H-transfer step from adsorbed IrHF5 to the Ir(111) surface, IrHF5* → IrF5* + H*
functional: RPBE//rev-vdW-DF2
remark: this method puts whole depositions too far uphill
ΔE_rxn (species adsorbed separately): -0.29 eV